{"formula": "corundum (alumina)", "case": "pair made of substitutional La on the Al site and substitutional Zn on the Al site, charge 0, spin 1/2, about C1 symmetry, nucleus: Al with 6 O at 1.85 to 1.98 Å, 1.85 Å from the atom with the most spin", "xc": "PBEsol on HSE06 geometries", "remark": "the sign means little, as η is near 1", "quadrupole coupling eQVzz/h of ²⁷Al [MHz]": 2.69}
{"formula": "wurtzite AlN", "sg": "P63mc", "case": "B on Al's site next to Mg on Al's site, charge 0, spin 1/2, about Cs symmetry, nucleus: Al with 4 N at 1.84 to 1.89 Å, 1.89 Å from the atom with the most spin, mean of 2 alike", "xc": "PBEsol on HSE06 geometries", "quadrupole coupling eQVzz/h of ²⁷Al [MHz]": 4.43, "net spin on the atom (in its Voronoi cell) [electrons]": 0.001}